DFT results

## clean W(110), reaction HfCp(NMe2)3 → C11H22HfN3* + H* (by C-H scission; HfCp(NMe2)3 = (cyclopentadienyl)tris(dimethylamido)hafnium) at a full inhibitor layer of HCOOH (bound by HCOOH → CHO2* + ½ H2; 7.4 per nm²), less one molecule per cell,, lateral cell area: 1.48 nm²
optB88-vdW//r²SCAN+rVV10 results
remark: not checked against measurements
saddle-point energy relative to the isolated reactants: -0.10 eV
activation barrier relative to the adsorbed state: 1.07 eV
shift of the transition-state energy by the inhibitor, inhibited less uninhibited surface, each at its best site: 2.42 eV

## gaseous AlF3(OMe2), name: (dimethyl ether)trifluoroaluminium
B2GP-PLYP-D3(BJ)//ωB97X-D3(BJ) results
remark: not checked against measurements
vertical ionization potential: 12.59 eV
adiabatic ionisation potential (AIP) for forming the cation as weakly bound fragments: 11.05 eV

## α-cristobalite SiO2(101) slab with single (Q3) silanols at a coverage of 4.9 nm⁻², C atom (bonded to 3 H and C; one of 3 alike) of intact adsorbed Y(MeCp)3, coverage = 0.61/nm2
r²SCAN+rVV10 results
r(C-H): 1.09 Å
C-C bond distance: 1.50 Å
vertical position with respect to the top non-H surface atom prior to adsorption: 5.8 Å

## SiO2/Si3N4 stack, Si atom (bonded to 4 N at 1.68 to 1.82 Å; 0.0 Å from the defect's centre; 6.4 Å into the amorphous Si3N4 from the interface) at a Si dangling bond (backed by three N) (charge +1; 6.4 Å into the amorphous Si3N4 from the interface) in a stack
r²SCAN ΔSCF on HSE06 geometries results
remark: atoms' shifts narrowly missed their lab check; one small model of the interface; the frozen core made Si's shifts 12% too large in test molecules
Si 2p core-level shift with respect to the mean binding energy in the interior of a-Si3N4 without the defect: 0.86 eV

## a-In–Ga–Zn–O with cation ratio In:Ga:Zn = 2:1:2, In atom (bonded to 5 O; 3.89 Å from the defect) at an O vacancy (charge +2; the missing O was bonded to 1 Ga and 3 Zn; nearest metals Ga at 1.8 Å, Zn at 2.0 Å, Zn at 2.2 Å, Zn at 2.7 Å and In at 3.6 Å)
DFT (r2SCAN) results
remark: not checked against measurements; a learned potential made the glass; without the cell's charged background, about 0.2 eV higher per unit of positive charge; with the core hole its sign may differ
initial-state indium 1s core-electron binding energy minus its mean value in the film without defects: -0.30 eV
initial-state contribution to the In 1s binding energy shift, referenced to the same atom with no defect present: 0.16 eV

## amorphous InGaZnO4 with 6.9 OH/nm², reaction O-H* + O-SiH(NMe2)2* → (O)2SiH(NMe2)* + HNMe2 (later ligand exchange; following O-H* + SiH(NMe2)3 → O-SiH(NMe2)2* + HNMe2; the grafted Si is bonded to one O of the surface), 1.16 nm² slab cell
transition-state theory on HSE06-D3(BJ)//r²SCAN+rVV10 results
remark: r2SCAN+rVV10 missed its lab check on barriers; may be largely strain; one patch of a glass that a learned potential made
lg(k/s⁻¹) at 100 °C: -4.9
lg(k/s⁻¹) at 200 °C: -1.1
lg(k/s⁻¹) at 300 °C: 1.4
lg(k/s⁻¹) at 400 °C: 3.1

## Hf2Zn (I4/mmm)
PBEsol + Boltzmann transport with electron-phonon scattering results
remark: the same calculation in r2SCAN missed its lab check
electrical resistivity due to phonon scattering at 295 K, current along a: 27.1 micro-ohm cm
phonon-limited electrical resistivity along c at 295 K: 46.8 micro-ohm cm
electron-phonon resistivity ρe-ph at 295 K (inverse of the orientationally averaged conductivity): 31.5 micro-ohm cm
electron mean free path at 295 K, ρλ/ρph: 3.88 nm

## gaseous SbCl5, name: antimony pentachloride
ωB97M-V without VV10//ωB97X-D3(BJ) results
remark: not checked against measurements
α_iso (static, electronic): 16.5 Å3